formula  case  method  remark  mean cation Bader charge q_Bader in cation plane 1 [e]  mean cation Bader charge q_Bader in cation plane 2 [e]  mean cation Bader charge q_Bader in cation plane 3 [e]  mean cation Bader charge q_Bader in cation plane 4 [e]  mean cation Bader charge q_Bader in cation plane 5 [e]  mean cation Bader charge q_Bader in cation plane 6 [e]
hexagonal wurtzite AlN(0001) slab between the Si-terminated (111) surfaces of two NiSi2 electrodes shorted together  8 cation planes thick, fluorite-type NiSi2 strained to fit the film, abrupt single-domain model, planes counted from the interface that the polarization points away from  r²SCAN+rVV10  not checked against measurements; the electrode is strained by up to 5.8%; an electrode reconstructed  2.39  2.40  2.40  2.40  2.40  2.40
shorted capacitor of wurtzite Al0.67Sc0.33N (0001) on Pt(111) and under Al(111)  8 cation planes thick, ordered alloy with zigzag chains of the rarer cation, fcc Pt and fcc Al strained to fit the film, abrupt single-domain model, polarized toward the top interface, planes counted from the interface that the polarization points away from  r²SCAN+rVV10  not checked against measurements  2.23  2.23  2.23  2.23  2.23  2.23
a shorted capacitor of polar (Pca21) Hf0.5Zr0.5O2 (001) between W(110) electrodes  8 cation planes thick, ordered alloy, bcc W strained to fit the film, abrupt single-domain model, polarization counted from cubic fluorite, with 1/2 O removed for each outermost cation at its top interface, polarized toward the top interface, planes counted from the interface that the polarization points away from  r²SCAN+rVV10  not checked against measurements  2.43  2.67  2.67  2.67  2.67  2.67
short-circuited Cu(111)/wurtzite Al0.75Y0.25N(0001)/Cu(111) capacitor  t = 8 cation layers, ordered zigzag chains of minority cations, fcc Cu strained to film, monodomain, abrupt interfaces, layers numbered along +P  r²SCAN+rVV10  not checked against measurements  2.28  2.29  2.29  2.29  2.29  2.29
a shorted capacitor of polar (Pca21) Hf0.5Zr0.5O2 (111) between Ru(0001) electrodes  6 cation planes thick, ordered alloy, hcp Ru strained to fit the film, abrupt single-domain model, polarization counted from cubic fluorite, with 1/4 O removed for each outermost cation at its top interface, polarized toward the top interface, planes counted from the interface that the polarization points away from  r²SCAN+rVV10  not checked against measurements  2.57  2.67  2.67  2.67  2.67  2.43
P4mm PbTiO3(001) ferroelectric capacitor with RuO2-terminated SrRuO3(001) top and bottom electrodes in short circuit  17 cation planes thick, ending in PbO, cubic perovskite SrRuO3 strained to fit the film, abrupt single-domain model, with Sr in place of all the outermost cations at its top interface, polarized away from the top interface, planes counted from the interface that the polarization points away from  r²SCAN+rVV10  not checked against measurements  1.62  2.31  1.44  2.32  1.44  2.32
short-circuited Pt(001)/PbTiO3(001)/Pt(001) capacitor with a tetragonal P4mm film  17 cation planes thick, ending in TiO2, at -3% biaxial strain, fcc Pt strained to fit the film, abrupt single-domain model, planes counted from the interface that the polarization points away from  r²SCAN+rVV10  not checked against measurements  2.23  1.43  2.26  1.42  2.26  1.42
short-circuited Ag(001)/BaTiO3(001)/Ag(001) capacitor with a tetragonal P4mm film  17 cation planes thick, ending in BaO, fcc Ag strained to fit the film, abrupt single-domain model, planes counted from the interface that the polarization points away from  r²SCAN+rVV10  not checked against measurements  1.50  2.29  1.56  2.30  1.56  2.30
(001)-oriented polar orthorhombic Hf0.5Zr0.5O2 (space group Pca2_1) between short-circuited titanium-terminated TiN(111) electrodes  8 cation planes thick, ordered alloy, rock-salt TiN strained to fit the film, abrupt single-domain model, polarization counted from cubic fluorite, with 1 O removed for each outermost cation at its top interface, polarized away from the top interface, planes counted from the interface that the polarization points away from  r²SCAN+rVV10  not checked against measurements; the film became distorted at an interface  1.59  2.67  2.67  2.67  2.67  2.64
a shorted capacitor of polar (Pca21) Hf0.5Zr0.5O2 (001) between Mo(110) electrodes  8 cation planes thick, ordered alloy, bcc Mo strained to fit the film, abrupt single-domain model, polarization counted from cubic fluorite, with 1/2 O added for each outermost cation at its top interface, polarized toward the top interface, planes counted from the interface that the polarization points away from  r²SCAN+rVV10  not checked against measurements  2.45  2.67  2.67  2.67  2.67  2.67
wurtzite GaN(0001) thin film sandwiched between WSi2(110) electrodes under short-circuit conditions  8 cation planes thick, tetragonal WSi2 strained to fit the film, abrupt single-domain model, planes counted from the interface that the polarization points away from  r²SCAN+rVV10  not checked against measurements; the electrode is strained by up to 6.1%; an electrode reconstructed  1.60  1.60  1.62  1.62  1.62  1.62
a shorted capacitor of polar (Pca21) Hf0.5Zr0.5O2 (001) between TaN(001) electrodes  8 cation planes thick, ordered alloy, rock-salt TaN strained to fit the film, abrupt single-domain model, polarization counted from cubic fluorite, planes counted from the interface that the polarization points away from  r²SCAN+rVV10  not checked against measurements; the electrode is strained by up to 6.9%  2.62  2.66  2.67  2.67  2.67  2.67
hexagonal wurtzite Al0.75Sc0.25N(0001) slab between the N-terminated (111) surfaces of two ZrN electrodes shorted together  8 cation planes thick, ordered alloy with zigzag chains of the rarer cation, rock-salt ZrN strained to fit the film, single domain, planes counted from the interface that the polarization points away from  r²SCAN+rVV10  not checked against measurements; an electrode reconstructed; an interface reacted  2.28  2.26  2.27  2.27  2.27  2.26
a shorted capacitor of wurtzite Ga0.67Sc0.33N (0001) between Nb-ended NbN(111) electrodes  8 cation planes thick, ordered alloy with zigzag chains of the rarer cation, rock-salt NbN strained to fit the film, abrupt single-domain model, planes counted from the interface that the polarization points away from  r²SCAN+rVV10  not checked against measurements; the electrode is strained by up to 6.2%  1.66  1.70  1.70  1.70  1.70  1.70
(001)-oriented polar orthorhombic Hf0.5Zr0.5O2 (space group Pca2_1) between short-circuited zirconium-terminated ZrN(111) electrodes  8 cation planes thick, ordered alloy, rock-salt ZrN strained to fit the film, abrupt single-domain model, polarization counted from cubic fluorite, planes counted from the interface that the polarization points away from  r²SCAN+rVV10  not checked against measurements; the electrode is strained by up to 6.7%  2.21  2.67  2.67  2.67  2.67  2.66
(001)-oriented polar orthorhombic Hf0.5Zr0.5O2 (space group Pca2_1) between short-circuited carbon-terminated TiC(111) electrodes  8 cation planes thick, ordered alloy, rock-salt TiC strained to fit the film, single domain, polarization counted from cubic fluorite, planes counted from the interface that the polarization points away from  r²SCAN+rVV10  not checked against measurements; an electrode reconstructed; an interface reacted  2.54  2.67  2.67  2.67  2.67  2.67
shorted ferroelectric capacitor of (001)-oriented HfO2 (space group Pca2_1) with SrO-terminated SrVO3(001) electrodes  8 cation planes thick, cubic perovskite SrVO3 strained to fit the film, abrupt single-domain model, polarization counted from cubic fluorite, planes counted from the interface that the polarization points away from  r²SCAN+rVV10  not checked against measurements; the electrode is strained by up to 7.2%  2.60  2.66  2.66  2.66  2.66  2.66
a shorted capacitor of wurtzite ZnO (0001) between Ir(111) electrodes  8 cation planes thick, fcc Ir strained to fit the film, abrupt single-domain model, planes counted from the interface that the polarization points away from  r²SCAN+rVV10  not checked against measurements  1.25  1.26  1.27  1.27  1.27  1.26
ferroelectric Pca2_1 HfO2(001) film sandwiched between Nb(110) electrodes under short-circuit conditions  8 cation planes thick, bcc Nb strained to fit the film, abrupt single-domain model, polarization counted from cubic fluorite, planes counted from the interface that the polarization points away from  r²SCAN+rVV10  not checked against measurements  2.35  2.65  2.65  2.65  2.66  2.66
hexagonal wurtzite AlN(0001) slab between the Ti-terminated (111) surfaces of two TiN electrodes shorted together  6 cation layers thick, TiN (NaCl structure) strained to the film's in-plane lattice, single-domain state, abrupt interfaces, layer 1 on the negative bound-charge side  r²SCAN+rVV10  not checked against measurements  2.39  2.40  2.40  2.40  2.40  1.46
short-circuited Pd(111)/wurtzite GaN(0001)/Pd(111) capacitor  film: 8 cation layers, single domain, electrodes: FCC Pd strained to film, interfaces: abrupt, layer numbering: ascending in the direction of P  r²SCAN+rVV10  not checked against measurements  1.61  1.62  1.62  1.62  1.62  1.62
short-circuited Ta(110)/wurtzite AlN(0001)/Ta(110) capacitor  8 cation planes thick, bcc Ta strained to fit the film, abrupt single-domain model, planes counted from the interface that the polarization points away from  r²SCAN+rVV10  not checked against measurements  2.39  2.40  2.40  2.40  2.40  2.40
short-circuited Al(111)/wurtzite Al0.67Sc0.33N(0001)/Al(111) capacitor  8 cation planes thick, ordered alloy with zigzag chains of the rarer cation, fcc Al strained to fit the film, abrupt single-domain model, with 1/3 F added for each outermost cation at its top interface, polarized away from the top interface, planes counted from the interface that the polarization points away from  r²SCAN+rVV10  not checked against measurements; an electrode reconstructed  2.23  2.23  2.23  2.23  2.23  2.23
short-circuited RuAl/KNbO3/RuAl (001) heterostructure with Ru-terminated RuAl and with KNbO3 in the tetragonal P4mm phase  film: 17 cation layers, termination: NbO2, electrodes: RuAl (CsCl prototype) strained to the film, model: abrupt single-domain, layer order: interface to interface in the direction of P  r²SCAN+rVV10  not checked against measurements; the electrode is strained by up to 5.8%  2.53  0.83  2.86  0.83  2.86  0.83
polar o-phase (Pca21) HfO2(001) with RuAl(110) top and bottom contacts shorted together  monodomain film of 8 cation layers, abrupt interfaces, RuAl in the CsCl structure strained to match it, cubic fluorite as the nonpolar reference, layer 1 at the tail of the polarization vector  r²SCAN+rVV10  not checked against measurements  2.48  2.65  2.65  2.65  2.66  2.66
a shorted capacitor of tetragonal (P4mm) PbTiO3 (001) between SrO-ended SrIrO3(001) electrodes  17 cation planes thick, ending in TiO2, cubic perovskite SrIrO3 strained to fit the film, abrupt single-domain model, planes counted from the interface that the polarization points away from  r²SCAN+rVV10  not checked against measurements  2.31  1.44  2.32  1.44  2.32  1.44
(001)-oriented polar orthorhombic ZrO2 (space group Pca2_1) between short-circuited carbon-terminated TaC(111) electrodes  abrupt-interface monodomain model, film of 8 cation planes numbered in the direction P points, TaC (rock salt) epitaxially strained to the film, P vs. cubic fluorite  r²SCAN+rVV10  not checked against measurements; an electrode reconstructed  2.59  2.68  2.68  2.68  2.68  2.68
short-circuited W(110)/wurtzite AlN(0001)/W(110) capacitor  12 cation planes thick, bcc W strained to fit the film, abrupt single-domain model, planes counted from the interface that the polarization points away from  r²SCAN+rVV10  not checked against measurements  2.39  2.40  2.40  2.40  2.40  2.40
short-circuited Al(001)/BaTiO3(001)/Al(001) capacitor with a tetragonal P4mm film  16 cation planes thick, ending in TiO2 below and BaO above, fcc Al strained to fit the film, abrupt single-domain model, polarized away from the top interface, planes counted from the interface that the polarization points away from  r²SCAN+rVV10  not checked against measurements; an electrode reconstructed  1.48  2.22  1.56  2.26  1.56  2.27
ferroelectric Pca2_1 ZrO2(001) film sandwiched between W(110) electrodes under short-circuit conditions  6 cation planes thick, bcc W strained to fit the film, abrupt single-domain model, polarization counted from cubic fluorite, planes counted from the interface that the polarization points away from  r²SCAN+rVV10  not checked against measurements  2.46  2.68  2.68  2.68  2.67  2.28
hexagonal wurtzite Al0.75Y0.25N(0001) slab between the N-terminated (111) surfaces of two NbN electrodes shorted together  8 cation layers thick, ordered alloy with zigzag minority-cation chains, rocksalt NbN strained to match the film, abrupt interfaces, single domain, layers numbered from the interface the polarization points away from  r²SCAN+rVV10  not checked against measurements; the electrode is strained by up to 7.4%; an electrode reconstructed  2.30  2.28  2.27  2.28  2.28  2.28
ferroelectric Pca2_1 Hf0.5Zr0.5O2(001) film sandwiched between Ta(110) electrodes under short-circuit conditions  8 cation planes thick, ordered alloy, bcc Ta strained to fit the film, abrupt single-domain model, polarization counted from cubic fluorite, planes counted from the interface that the polarization points away from  r²SCAN+rVV10  not checked against measurements  2.38  2.67  2.67  2.67  2.67  2.67